We ran HSE06 on C_O-H complex near the a-Al2O3/a-In3GaZn2O8 interface (z = 2.3 Å into amorphous In3GaZn2O8, with z = 0 at interface 1) (remark: one site in one model; one charge is only metastable; the glass itself may hold the carrier; the passivant doesn't stay bonded at the defect; includes a wider rearrangement of the stack; an unsure charge correction; this method missed its lab check) and found that its +5/-1 trap level above the valence band edge of amorphous In3GaZn2O8 is 2.74 eV.
We ran rev-vdW-DF2 on CCF2/Ir(100) and found that its smallest bond length between C of the adsorbate and Ir of the surface is 2.15 angstrom, its intramolecular C–C bond length of the adsorbed species is 1.44 angstrom and its internal C-F bond length of the adsorbate is 1.35 angstrom.
We ran rev-vdW-DF2 on the band of the wag of CH2 bonded to two C (one mode per cell) at the reacting site after the step O-H* + Si(nPr)Cl3 → O-Si(nPr)Cl2* + HCl on hydroxylated monoclinic HfO2(-111), with 2.3 terminal OH and 2.3 bridging OH per nm² (1.3 nm² cell) (remark: not checked against measurements; the product may have lower forms) and found that its surface-normal component of the infrared intensity per cell is 1.6 km/mol.
We ran ωB97X-D3(BJ) on the protonolysis reaction SiBr3NH2(g) + NH3(g) → SiBr2(NH2)2(g) + HBr(g) and found that its entropy of activation at 298 K with respect to the free reactants (singlet channel, 1 bar standard state) is -166.2 J/(mol K) and its ΔZPVE from the separated reactants to the singlet TS is 11.4 kJ mol⁻¹.